DFT results

Task: estimate the HSE06 result for RuTiCa2O6 in P21/c.
Answer: calculated bandgap energy 0.78 eV